{"formula": "4H-CSi", "case": "substitutional phosphorus on the silicon site next to a carbon antisite on the silicon site, 4H polytype, charge -1, on the Si site with 4 C at 1.88 to 1.89 Å, atom: P with 4 C at 1.70 to 1.84 Å, part of the defect", "xc": "r2SCAN ΔSCF", "remark": "such values missed their lab check, which had only other elements", "P 2p BE shift referenced to the phosphorus-on-silicon defect with charge +1 [eV]": -1.30, "initial-state P 2p binding-energy shift with respect to the P_Si defect with charge +1 [eV]": -1.31, "P 2p XPS shift due to final-state effects (referenced to phosphorus substituting for silicon in the +1 charge state) [eV]": 0.01}